DFT results

formula  space group  case  method  remark  lowest stable charge state [e]
monoclinic HfO2  P2_1/c  nearest-neighbor Al_Hf–Ca_Hf pair  HSE06  shallow levels aren't counted  -3
rutile TiO2  -  nearest-neighbor F_O–V_O pair  HSE06  sensitive to the host's soft mode; shallow levels aren't counted  0
monoclinic ZrO2  -  nearest-neighbor Al_Zr–Ga_Zr pair  HSE06  shallow levels aren't counted  -2
wurtzite ZnO  P63mc  Li on Zn's site  HSE06  Li_Zn probably holds its hole too weakly here; shallow levels aren't counted  -1